Computed values

* Li2BaSnTe4 (100) surface [I-42m, #121]: the study of adsorption in HSE06+D4 (starting from r²SCAN+rVV10's structures) (remark: at this coverage) adsorption energy of H by HSE06+D4 1.05 eV
* Pd3Sn2 (010) surface [Ibam, #72]: the study of adsorption in HSE06+D4 (starting from r²SCAN's structures) adsorption energy of H by HSE06+D4 0.03 eV, adsorption energy of CO by HSE06+D4 -0.48 eV, adsorption energy of H less that of CO by HSE06+D4 0.51 eV
* LiSnBr3 (11-20) surface [R3c, #161]: the study of adsorption in HSE06+D4 (starting from r²SCAN+rVV10's structures) adsorption energy of H by HSE06+D4 1.41 eV
* YMoB4 (211) surface [Pbam, #55]: the study of adsorption in HSE06+D4 (starting from r²SCAN+rVV10's structures) adsorption energy of H by HSE06+D4 -1.63 eV
* CaTa2O4 (010) surface [Pbcm, #57]: the study of adsorption in HSE06+D4 (starting from r²SCAN's structures) (remark: at this coverage) adsorption energy of H by HSE06+D4 0.41 eV
* ScHfSb (001) surface [I4/mmm, #139]: the study of adsorption in HSE06+D4 (starting from r²SCAN's structures) adsorption energy of H by HSE06+D4 -0.164 eV
* TiNb5C4 (100) surface [C2/m, #12]: the study of adsorption in HSE06+D4 (starting from r²SCAN's structures) adsorption energy of H by HSE06+D4 -1.32 eV
* KSnO2 [P-1], (010) surface: the study of adsorption in HSE06+D4 (starting from r²SCAN+rVV10's structures) (remark: at this coverage) adsorption energy of H by HSE06+D4 1.08 eV